DFT results

Compound  Symmetry  Case  Theory  Remark  Result
Ga2In2SSe3  No. 156  uniaxial strain ∥ [11-20]: -3%, transverse dimensions constant  r2SCAN+D4  doubtful: it includes the strain energy of another functional's geometry  strain-induced change in total energy 6.559 meV atom⁻¹
trigonal Te  P3221  +1% uniaxial strain along [1-100]  r2SCAN+D4  -  strain-induced change in total energy 0.130 meV atom⁻¹; axial stress under uniaxial loading (tensile positive) 0.161 GPa
GaSc5N6  No. 123  -1% biaxial strain parallel to (001)  MACE-MPA-0+D3(BJ) (machine-learned potential)  -  strain-induced change in total energy 2.983 meV atom⁻¹; mean in-plane stress (negative in compression) -4.465 GPa
Hf4N3  No. 139  +1% biaxial strain parallel to (001)  SevenNet-l3i5 (machine-learned potential)  -  strain-induced change in total energy 3.365 meV atom⁻¹; mean in-plane stress (negative in compression) 3.967 GPa